Calculated properties

1. ScRhAs (001) (space group Pnma, orthorhombic), 11.2 Å thick film: PBEsol density of states within about 0.2 eV of the Fermi energy 0.778 states/eV per atom
2. Pb7S2Se2Te3 (space group P-1, triclinic): r2SCAN hole effective mass mh* harmonically averaged over directions 0.135 m_e
3. double perovskite Ca2AlTaO6: HSE06 lattice parameter a 5.360 Å, unit cell dimension b 5.422 Å, lattice constant c 9.297 Å
4. Pd3Sb2S2 (space group I213), neutral B interstitial, 28-atom cell, from the pure elements: r²SCAN+SOC (remark: doubtful: it includes the strain energy of another functional's geometry) ΔEf 1.76 eV
5. Zr3S2Se3Te (space group Cm), sheet, 1 layer: HSE06+D3 avg. NN distance rNN 2.628 Å, vertical height h between the lowest and highest atoms 3.451 Å, lattice parameter a 3.775 Å, unit cell dimension b 19.60 Å
6. SrCF (010) (space group C2/m, monoclinic), 8.1 Å thick film: r²SCAN+rVV10 calculated minimum direct band gap 3.671 eV
7. Ni3Pb2S2 (space group R-3m, rhombohedral), Mg substitutional on Ni, 1 of 12 replaced: r2SCAN lattice parameter a 5.672 Å, lattice constant c 13.72 Å, average bond length at the dopant site (2 nearest neighbors) 2.340 Å, relative change in volume per atom 2.409 %
8. YRh4Ga2Al (space group R-3m, rhombohedral): MACE-MPA-0 (machine-learned potential) elastic stiffness coefficient c44 54.84 GPa, Voigt-Reuss-Hill Poisson ratio ν_VRH 0.353, speed of sound (longitudinal, polycrystalline) 5.017 km/s, transverse elastic wave velocity in the polycrystal 2.394 km/s, Debye temperature derived from elastic moduli 322.6 K
9. HfZrTaTe2Se4 (space group Cm, monoclinic): HSE06+D3(BJ) average volume per atom 24.1 Å³/atom
10. Si4Sn3Ge (space group P-43m, cubic), neutral H in an interstitial position, periodic cell with 32 atoms: LAK density of states within about 0.4 eV of the Fermi energy 0.117 states/eV per atom
11. Nb3Mo2Ru (010) (space group Cmmm, orthorhombic), 6.7 Å thick film: r²SCAN+SOC E_vac − EF 4.56 eV
12. Sc2Ir6B (111) (space group Fm-3m, cubic), 9.2 Å thick film: HSE12s density of states within about 0.2 eV of the Fermi energy 0.683 states/eV per atom